First-principles data

At the DFT (r2SCAN) level, La2YFeSn (P4/mmm) shows a resistivity times mean free path along worst axis of 32.2 ×10⁻¹⁶ Ω m². At the DFT (r2SCAN) level, Zr2Ni4GaAl (P-3m1) shows an absorption of a small sphere in water (400 to 700 nm) of 12 μm²/μm³ and an absorption of a small sphere in water (700 to 1350 nm) of 7.4 μm²/μm³. According to r2SCAN+rVV10, Ca4Sb3 (Pbam) has an electron density of states mass of 1.6 m_e, an effective density of conduction states at 300 K of 5.2e+19 per cm³, a distance to the next conduction band of 0.00 eV, a hole mass of 1.1 m_e, a hole density of states mass of 2.6 m_e and an effective density of valence states at 300 K of 1e+20 per cm³. At the DFT (r2SCAN) level, Sn-119 Mossbauer data on Sc6Sn5 (Ibam) shows a mean isomer shift against CaSnO3 or SnO2 of 1.89 mm/s. At the DFT (r2SCAN) level, Mg12PdIn3 (P4/mmm) shows an absorption of a small sphere in water (400 to 700 nm) of 8.8 μm²/μm³ and an absorption of a small sphere in water (700 to 1350 nm) of 1.8 μm²/μm³. At the r2SCAN+rVV10 level, CsCrP2Se4S3 (C2) shows a mean Bader basin volume (Cs) of 37.6 Å³, a mean Bader basin volume (Cr) of 10.5 Å³, a mean Bader basin volume (P) of 12.8 Å³, a mean Bader basin volume (Se) of 32.7 Å³ and a mean Bader basin volume (S) of 28.9 Å³. At the DFT (r2SCAN) level, Hf2TiO6 (P42/mnm) shows an elastic constant (C11) of 291 GPa, an elastic constant (C12) of 199 GPa, an elastic constant (C13) of 156 GPa, an elastic constant (C33) of 493 GPa, an elastic constant (C44) of 111 GPa and an elastic constant (C66) of 223 GPa. According to DFT (r2SCAN), Fe3PdP8 (P2/m) has a formation energy of -0.39 eV/atom. At the DFT (r2SCAN) level, CrMnRuSi (F-43m) shows a plasma frequency of 3.67 eV, a rms Fermi velocity of 3.55 ×10⁵ m/s, a resistivity times mean free path of 14.0 ×10⁻¹⁶ Ω m² and a spin polarisation of current of 93 %. According to DFT (r2SCAN), Cu3AsSe2S2 (C2) has an elastic constant (C44) of 40.8 GPa, an elastic constant (C55) of 27.7 GPa, an elastic constant (C66) of 43.5 GPa, an elastic constant (C15) of -11.1 GPa, an elastic constant (C25) of 1.6 GPa and an elastic constant (C35) of 11.3 GPa. At the DFT (r2SCAN) level, Ca2Cu2Au (C2/m) shows a states at Fermi level with spin-orbit coupling of 0.42 per eV per atom. At the r2SCAN+rVV10 level, RbTl3Ce2S6 (C2/m) shows an electron density of states mass of 24 m_e, an effective density of conduction states at 300 K of 3e+21 per cm³, a distance to the next conduction band of 0.00 eV, a hole mass of 3.2 m_e, a hole density of states mass of 4.0 m_e and an effective density of valence states at 300 K of 2e+20 per cm³. At the DFT (r2SCAN) level, thortveitite-type Mg2P2O7 shows an elastic constant (C46) of 0.5 GPa. According to r2SCAN+rVV10, C32H28Cl2CuN4 (P-1) has a mean Bader charge (N) of -1.31 e, a mean Bader charge (H) of 0.06 e, a mean Bader charge (Cu) of 1.03 e, a mean Bader charge (C) of 0.12 e and a mean Bader charge (Cl) of -0.65 e. At the r2SCAN+U level, BaCo(CO3)2 (P-1) shows a quadrupole coupling size (Co) of 90.4 MHz, a highest NQR line (Co) of 19.0 MHz, a field gradient Vzz (C) of 2.95 ×10²¹ V/m² and a field gradient's asymmetry (C) of 0.02. At the r2SCAN+rVV10 level, Sr2AgN (R-3m) shows an electron density of states mass of 0.20 m_e, an effective density of conduction states at 300 K of 2.3e+18 per cm³, a distance to the next conduction band of 4.07 eV, a hole mass of 0.68 m_e, a hole density of states mass of 3.2 m_e and an effective density of valence states at 300 K of 1.4e+20 per cm³.